Calculated properties

ωB97X-D3(BJ) run on gaseous LaH(NEtMe)2⁺, doublet, cation of: bis(ethylmethylamido)hydridolanthanum finished: zero-point vibrational energy = 6.094 eV
r2SCAN+rVV10 run on H-covered 4H-SiC(0001) with one adatom bound to each topmost Si, etch step (*C)3Si• + PF5(g) → (*C)3SiF + PF4(g) (the dangling bond taking F from PF5), 0.98 nm² cell (remark: on the hexagonally stacked one of this polytype's two terraces; charges from the smooth valence density) finished: QTAIM charge of the reacting Si atom in the transition state = 2.42 e, QTAIM charge of the reacting P atom in the transition state = 3.59 e, QTAIM charge of the reacting F atom in the transition state = -0.82 e
rev-vdW-DF2 run on SiH2I on EtCp-covered Ni/Si-terminated NiSi(111) (1.9 EtCp per nm²), 1.54 nm² cell (remark: this method missed its lab check on clean surfaces) finished: formation energy w.r.t. SiH4(g) + HI(g) + H2(g) = -1.86 eV
PBEsol run on substitutional Mo on a Si site at the C54 TiSi2(001)/Si-terminated 3C-SiC(111) coincidence interface, one solute atom per 0.59 nm², matched at 3:7 surface cells, rotated by 10.7°, SiC strained by 1.6% and 1%, with a the shortest axis and c the longest (remark: the same calculation in r2SCAN missed its lab check; an idealized interface, with no sites tried inside the SiC; includes a transfer of charge that parted faces wouldn't have) finished: Δ(2γ_int) per solute atom in the Rice-Wang model, solute on the SiC fracture surface (negative = embrittling) = 2.98 eV
r2SCAN run on TaC (Fm-3m), freestanding 2.9-nm-thick (100)-oriented thin film, 13 atomic layers finished: relaxed interlayer spacing d_1,2 (layers numbered from the top) = 2.207 Å, relaxed interlayer spacing d_2,3 (layers numbered from the top) = 2.219 Å, relaxed interlayer spacing d_3,4 (layers numbered from the top) = 2.241 Å
CCSD(T)//ωB97X-D3(BJ) run on gaseous GaMe2(iBu), name: isobutyldimethylgallium finished: ionisation energy (vertical) = 9.09 eV
optB88-vdW//rev-vdW-DF2 run on surface step COOH* → CO* + OH* on aluminum/copper-terminated η2-CuAl(001), cell axes b < c < a (remark: the same calculation in rev-vdW-DF2 missed its lab check) finished: activation barrier relative to the adsorbed reactant = 0.58 eV
rev-vdW-DF2//r2SCAN+rVV10 run on β-Si3N4(10-10) with 4.5 NH2 and 4.5 NH per nm², etch step (*N)3Si(NH2) + HCl(g) → (*N)2SiCl(NH2) + *NH (HCl breaking the Si-N back bond), 1.32 nm² cell (remark: r2SCAN+rVV10 missed its lab check on barriers; a higher saddle may lie on the way; a proton is already shared or passed in the adsorbed state; the saddle covers only a later part of the step) finished: activation energy from the adsorbed state = 2.15 eV
binary-encounter-Bethe (BEB) theory on Hartree-Fock orbitals with an ωB97M-V threshold run on gaseous BCpMe2, name: (cyclopentadienyl)dimethylborane (remark: not checked against measurements) finished: k_ion (Maxwellian electrons, kBT = 2 eV) = 5.8e-16 m³/s, k_ion (Maxwellian electrons, kBT = 3 eV) = 4e-15 m³/s, k_ion (Maxwellian electrons, kBT = 5 eV) = 2.5e-14 m³/s, k_ion (Maxwellian electrons, kBT = 10 eV) = 1.3e-13 m³/s
ωB97X-D3(BJ) run on gaseous MoH((CH3)3CN)2Cl finished: dipole moment = 4.06 D
HSE06 run on an O vacancy near the interface of amorphous Al2O3 on ZnO(11-20), 5.5 Å into the ZnO from interface 1, total charge +2, reaction: H in the O vacancy + H on a nearby anion → the vacancy + H2 (remark: one path at one site in one model; the reactants have a lower arrangement; not checked against measurements) finished: forward energy barrier = 1.24 eV, ΔE_rxn = 0.84 eV
r2SCAN run on amorphous In-Zn oxide (In:Zn = 1:2), Zn atom (neighbours O at 1.94, 1.99, 2.01 and 2.41 Å; H at 1.63 Å; nearest metal In at 2.95 Å; 1.63 Å from the defect) at an O vacancy with one H 2.6 Å away (charge -1; as H on metal; the missing O was bonded to 2 In and 1 Zn; the metals nearest to the vacant site are Zn at 1.7 Å, In at 1.7 Å, In at 1.9 Å, In at 3.2 Å and Zn at 3.7 Å) (remark: such values missed their lab check; a learned potential made the glass; metals trap two of the electrons, and in HSE06 such forms are almost never as stable as charge +1) finished: ⁶⁷Zn C_Q = -8.7 MHz, EFG asymmetry parameter η = 0.75
rev-vdW-DF2 run on NH2/H-terminated AlN(10-10) (one NH2 on each surface Al, one H on each surface N), band of the N-H stretch of NH bonded to three Al (one mode per cell) at the reacting site before the step N-H* + N-Hf(NH2)3* → (N)2Hf(NH2)2* + NH3 (earlier: HfCl4 binds at N-H and loses Cl as HCl, then NH3 replaces the grafted group's Cl with NH2, releasing HCl (three times)), 0.9 nm² cell (remark: not checked against measurements) finished: IR band intensity per simulation cell (electric field along the surface normal) = 4.0 km/mol
ωB97X-D3(BJ) run on transition state of the gas-phase ligand exchange Ru(CH2CHCH2)2(cod) + SiH3N(CH3)2 → Ru(CH2CHCH2)(N(CH3)2)(cod) + SiH3CH2CHCH2, singlet path; cod: 1,5-cyclooctadiene finished: length of the developing silicon–carbon bond = 2.07 Å, forming-bond Si-C Mayer BO = 0.71
LAK on r2SCAN geometries run on amorphous In-Ga-Zn oxide (In:Ga:Zn = 1:2:1), O atom (bonded to 1 In and 2 Ga; 3.35 Å from the defect) at an O vacancy (charge 0; the missing O was bonded to 2 Ga and 2 Zn; nearest metals Ga at 1.3 Å, Zn at 1.8 Å, Zn at 2.0 Å, Ga at 2.4 Å and Ga at 3.2 Å) (remark: such values missed their lab check; a learned potential made the glass; includes a lasting rearrangement of the glass; the sign means little, as η is near 1) finished: C_Q (e²qQ/h) of ¹⁷O = -3.15 MHz
PBEsol ΔSCF on r2SCAN+rVV10 geometries run on bare monoclinic HfO2(001), Si atom (in H7NSi3; bonded to 2 H and N, and to O of the surface; one of 2 alike) of reacted trisilylamine (split into H8NSi3 (on Hf and O) and H (on Hf)), coverage 0.95 per nm² (remark: not checked against measurements; the surface is metastable, as it has a lower form; other products may be lower) finished: chemical shift of the silicon 2p3/2 binding energy relative to silicon bound to 3 H and N in SiH3(NSi2H6) vapour = -0.27 eV